Simulation summary

Formula; Symmetry; Case; Theory; Remark; Result
Ca2Pd2Ag; Immm; (100) surface plane, 8.9 Å slab; DFT (LDA); doubtful: it includes the strain energy of another functional's geometry; surface energy 1.1 J/m2
Y2Mg3Ge2; P-1; -; r2SCAN+D3(BJ)-ATM; -; density of states within about 0.4 eV of the Fermi level 0.465 states/eV per atom
Mg3InO; Pm-3m; -; SevenNet-0 (machine-learned potential); -; "Poisson's ratio (Hill average) 0.220; longitudinal speed of sound in a polycrystal 4.748 km/s; transverse speed of sound in a polycrystal 2.844 km/s; elastic Debye temperature 366.2 K"
dinickel silicide; Pmmn; (010) surface plane, 7.5 Å slab; DFT-PBEsol; -; density of states within about 0.2 eV of the Fermi level 0.660 states/eV per atom
wurtz-stannite Ag2CdSiS4; -; Sb dopant on a Cd site, substituted fraction x = 1/4; vdW-DF2; -; "net spin moment of the cell 1 μB; largest spin moment on one atom 0.540 μB"
NbW3; P42/mmc; Ti dopant on a Nb site, substituted fraction x = 1/8; DFT-PBEsol; -; density of states within about 0.4 eV of the Fermi level 0.690 states/eV per atom
Hf3CuGa3; C2/m; Ta dopant on a Hf site (9-fold site), substituted fraction x = 1/18; SevenNet-0 (machine-learned potential); -; substitution energy 0.8 eV
Pt3Pd2Zn4; P-3m1; -; DFT-PBEsol; -; formation energy -0.5 eV/atom
RuCo4Ni2; I4mm; (100) surface plane, 3.8 Å slab; PET-OMat-S (machine-learned potential); -; surface energy 2.5 J/m2
PbSnS2; P3m1; neutral Pb vacancy, pure-element reservoirs, 36-atom supercell; DFT-HSE06; doubtful: it includes the strain energy of another functional's geometry; formation energy 1.7 eV
ilmenite SnTiO3; -; -; GW (G0W0 from PBEsol); -; theoretical smallest direct gap 3.106 eV
Ni3AuBi8; R-3; -; DFT-HSE06; -; density of states within about 0.4 eV of the Fermi level 0.381 states/eV per atom
ordered InAs0.4Sb0.6; Cm; -; vdW-DF2; doubtful: it includes the strain energy of another functional's geometry; formation energy -0.1 eV/atom
In9Ga2Sn; Pmmm; neutral In vacancy (site 6 of 6), 24-atom cell, from the pure elements; DFT (LDA); doubtful: it includes the strain energy of another functional's geometry; formation energy 0.5 eV
Au2Ag2In; R3m; neutral Au vacancy (next to 9 Au and 3 In), 35-atom supercell; AM05; -; density of states within about 0.4 eV of the Fermi level 0.325 states/eV per atom
Ca3Mn2CoRu3P6; F222; -; PET-OMat-S (machine-learned potential); -; volume 16 Å³/atom